Computed values

In-Ga-O in the amorphous phase (In:Ga at. ratio 2:1), Ga atom (bonded to 4 O; 2.38 Å from the defect) at an O vacancy holding two H (charge +2; as one H on metal and a hydroxyl; the missing O was bonded to 4 In; nearest metals In at 2.1 Å, In at 2.2 Å, In at 2.5 Å, In at 2.6 Å and Ga at 3.6 Å) by HSE06 on r²SCAN geometries (remark: such values missed their lab check; a learned potential made the glass) => quadrupole coupling C_Q of ⁷¹Ga 21.6 MHz
Ga-Zn-O in the amorphous phase (Ga:Zn at. ratio 5:1), Ga atom (bonded to 4 O at 1.83 to 1.89 Å), pristine, quenched model 7 by LAK on r²SCAN geometries (remark: such values missed their lab check; a learned potential made the glass) => quadrupole coupling C_Q of ⁷¹Ga -19.5 MHz
amorphous In-Ga-Zn oxide (In:Ga:Zn = 2:1:3), Ga atom (bonded to 4 O; 2.93 Å from the defect) at an O vacancy holding one H (charge +1; as H on metal; the missing O was bonded to 1 Ga and 3 Zn; nearest metals Zn at 1.8 Å, Zn at 2.0 Å, Zn at 2.3 Å, Ga at 2.9 Å and Zn at 3.4 Å) by LAK on r²SCAN geometries (remark: such values missed their lab check; a learned potential made the glass; the sign means little, as η is near 1) => quadrupole coupling C_Q of ⁷¹Ga -15.8 MHz
In-Ga-O in the amorphous phase (In:Ga at. ratio 1:2), Ga atom (bonded to 4 O; 3.66 Å from the defect) at an O vacancy with one H 3.4 Å away (charge +1; as H on metal; the missing O was bonded to 1 In and 3 Ga; the metals nearest to the vacant site are Ga at 1.8 Å, Ga at 2.0 Å, Ga at 2.2 Å, In at 2.7 Å and Ga at 3.3 Å) by r2SCAN meta-GGA (remark: such values missed their lab check; a learned potential made the glass) => quadrupole coupling C_Q of ⁷¹Ga 16.7 MHz, field-gradient asymmetry η 0.43
amorphous indium gallium zinc oxide with an atomic ratio of In:Ga:Zn = 1:2:1, Ga atom (bonded to 4 O; 2.85 Å from the defect) at an O vacancy (charge +2; the missing O was bonded to 1 In, 1 Ga and 1 Zn; nearest metals Zn at 2.5 Å, In at 2.8 Å, Ga at 2.9 Å, Ga at 3.2 Å and Zn at 3.3 Å) by LAK on r²SCAN geometries (remark: such values missed their lab check; a learned potential made the glass) => quadrupole coupling C_Q of ⁷¹Ga 22.1 MHz
Ga-Zn-O in the amorphous phase (Ga:Zn at. ratio 1:5), Ga atom (bonded to 4 O; 3.85 Å from the defect) at an O vacancy holding one H (charge -1; as H on metal; the missing O was bonded to 1 Ga and 3 Zn; nearest metals Zn at 1.6 Å, Zn at 2.2 Å, Zn at 2.2 Å, Ga at 2.3 Å and Zn at 3.3 Å) by HSE06 on r²SCAN geometries (remark: such values missed their lab check; a learned potential made the glass; it may ionize in a larger cell; metals trap two of the electrons, and in HSE06 such forms are almost never as stable as charge +1) => quadrupole coupling C_Q of ⁷¹Ga -8.4 MHz
Ga-Zn-O in the amorphous phase (Ga:Zn at. ratio 1:1), Ga atom (bonded to 4 O; 3.40 Å from the defect) at interstitial H (charge -1; as H on metal; nearest metals Zn at 1.6 Å, Zn at 1.8 Å, Ga at 3.1 Å, Ga at 3.1 Å and Zn at 3.3 Å) by LAK on r²SCAN geometries (remark: such values missed their lab check; a learned potential made the glass; usually not the lowest form at this charge) => quadrupole coupling C_Q of ⁷¹Ga 21.0 MHz
a-InGaZnO4 (low density, 5.24 g/cc), Ga atom (bonded to 4 O; 4.00 Å from the defect) at an O vacancy (charge +2; the missing O was bonded to 1 In, 1 Ga and 1 Zn; nearest metals Zn at 1.8 Å, In at 2.3 Å, Ga at 2.5 Å, Ga at 3.5 Å and In at 4.0 Å) by LAK on r²SCAN geometries (remark: such values missed their lab check; a learned potential made the glass; includes a lasting rearrangement of the glass) => quadrupole coupling C_Q of ⁷¹Ga 24.9 MHz
Ga-Zn-O in the amorphous phase (Ga:Zn at. ratio 2:1), Ga atom (bonded to 5 O; 3.95 Å from the defect) at interstitial H (charge +1; as a hydroxyl; nearest metals Zn at 2.4 Å, Ga at 2.4 Å, Ga at 2.5 Å, Zn at 2.6 Å and Ga at 2.7 Å) by HSE06 on r²SCAN geometries (remark: such values missed their lab check; a learned potential made the glass) => quadrupole coupling C_Q of ⁷¹Ga 22.0 MHz
Ga-Zn-O in the amorphous phase (Ga:Zn at. ratio 1:2), Ga atom (bonded to 5 O; 3.25 Å from the defect) at an O vacancy holding one H (charge +1; as H on metal; the missing O was bonded to 1 Ga and 2 Zn; nearest metals Ga at 1.7 Å, Zn at 1.9 Å, Zn at 3.3 Å, Zn at 3.3 Å and Ga at 3.3 Å) by r2SCAN meta-GGA (remark: such values missed their lab check; a learned potential made the glass; the sign means little, as η is near 1) => quadrupole coupling C_Q of ⁷¹Ga -26.6 MHz, field-gradient asymmetry η 0.94
a-Ga2O3, Ga atom (bonded to 4 O; 3.86 Å from the defect) at an O vacancy (charge 0; the missing O was bonded to 3 Ga; nearest metals Ga at 1.4 Å, Ga at 1.5 Å, Ga at 2.3 Å, Ga at 3.3 Å and Ga at 3.3 Å) by r2SCAN meta-GGA (remark: such values missed their lab check; a learned potential made the glass) => quadrupole coupling C_Q of ⁷¹Ga -19.9 MHz, field-gradient asymmetry η 0.14
In-Ga-O in the amorphous phase (In:Ga at. ratio 1:5), Ga atom (bonded to 5 O at 1.88 to 2.13 Å), pristine, quenched model 8 by r²SCAN with semicore states (remark: such values missed their lab check; a learned potential made the glass) => quadrupole coupling C_Q of ⁷¹Ga 14.8 MHz